Calculated properties

| compound | symmetry | system | method | remark | result |
|---|---|---|---|---|---|
| Ge8Si5C3 | Cm | neutral V_Si (site 5 of 5), 48-atom cell | r2SCAN | - | average nearest-neighbor outward relaxation at the defect site 0.212 Å; max. displacement of host atoms 0.703 Å |
| NbRh2Pt | P4/mmm | vanadium at the Nb position, 1 in 8 | r2SCAN | - | ΔE_sub 0.9 eV |
| Nb3Mn2Ru | P4/mmm | Hf_Nb (next to 8 Mn and 6 Nb), 1 in 12 | MS0 | - | DOS near E_F (about ±0.4 eV) 0.502 states/eV per atom |
| ordered In0.25Ga0.75As0.125Sb0.875 | Cm | neutral V_Ga (site 4 of 6), 48-atom cell, from the pure elements | r2SCAN | doubtful | defect formation enthalpy ΔH_f 1.9 eV |